Computed values

compound & space group & method & volume [Å³/atom] \\
\hline
ZnTiZrN & Cmcm & r2SCAN & 13.9 \\
LaThN2 & R-3m & r2SCAN & 17.9 \\
Ti$_{3}$SiC & Cmcm & r2SCAN & 13.5 \\
RhPrGe$_{3}$ & I4mm & r2SCAN & 19.6 \\